Computed values

At the r2SCAN level, Zn2Sn2Ge2P2BiAs (P1) (2 + 2 superlattice) shows an average distance between Bi and its 4 nearest neighbours of 2.830 Å.